Simulation summary

Crystal	Case	Functional	⟨d(H–Mg)⟩ over 3 Mg neighbors of the defect H [Å]	d(F–H) at the defect [Å]
periclase (magnesium monoxide)	complex of the H interstitial and F incorporated on the O sublattice, charge 0, C3v symmetry	PBEsol at r2SCAN's lattice	1.766	1.885